Q: What does revPBE give for a neutral silicon antisite on the hafnium site (Si_Hf) (site 2 of 2) in ordered HfGe0.5Si0.5O4 in I-4, tetragonal (24-atom cell, from the pure elements) (remark: doubtful: it includes the strain energy of another functional's geometry)?
A: The E_form is 6.67 eV.

Q: What does DFT-PBE give for phosphorus substituting for sulfur (P_S) (site 2 of 2) in ordered CaHf0.5Zr0.5S3 in R3, rhombohedral (1 in 18)?
A: The unit-cell parameter a is 6.809 angstrom, the lattice parameter c is 17.96 angstrom, the ⟨d⟩ from the doped site to its 4 NNs is 2.837 angstrom and the relative change in volume per atom is 0.621 %.